Simulation summary

Crystal & Symmetry & Method & Result \\
\hline
TaTe4Zr & C2/m, monoclinic & r2SCAN+rVV10 & elastic constant C11 40.5 GPa; elastic constant C12 17.7 GPa; elastic constant C13 15.6 GPa; elastic constant C22 92.9 GPa; elastic constant C23 12.2 GPa; elastic constant C33 82.3 GPa \\
ordered La3GeTe1.5S0.5 & C2/m, monoclinic & r2SCAN+rVV10 & elastic constant C46 -10.4 GPa \\
NaNdO12P4 & P2_1/c, monoclinic & r²SCAN & elastic constant C44 24.8 GPa; elastic constant C55 30.2 GPa; elastic constant C66 41.4 GPa; elastic constant C15 2.0 GPa; elastic constant C25 -0.1 GPa; elastic constant C35 4.0 GPa \\
Sc4SiTe2S & P2/m & r²SCAN & elastic constant C46 16.5 GPa \\